Computed values

A nanosheet of Sn2ZrS6 was studied in rSCAN (remark: doubtful: it includes the strain energy of another functional's geometry), where its formation energy equals -0.89 eV per atom.
A nanosheet of rhombohedral Sc2Se2Te in No. 166 (1 layer) was studied in rVV10, where its formation energy equals -1.40 eV per atom.
Within r2SCAN, monoclinic Ti2ZrMo2N5 in No. 12 is found to have a formation energy of -1.27 eV per atom.
Within PBE+D3(BJ), monoclinic ordered GaSe0.625S0.375 in No. 8 is found to have a formation energy of -0.62 eV per atom.
Within r2SCAN+D3(BJ), orthorhombic Cd3ZnTe2Se2 in No. 35 is found to have a formation energy of -0.62 eV per atom.
trigonal Ga3InAl2As6 in No. 157 was studied in rSCAN (remark: doubtful: it includes the strain energy of another functional's geometry), where its formation energy equals -0.50 eV per atom.
Within PBE, monoclinic GaAl7SrBa in No. 8 is found to have a formation energy of -0.27 eV per atom.
rhombohedral Ga2InScO6 in No. 146 was studied in LDA, where its formation energy equals -2.53 eV per atom.